{"formula": "RbY2TlSe4", "sg": "P-6m2", "xc": "HSE06", "calculated bandgap energy [eV]": 2.47}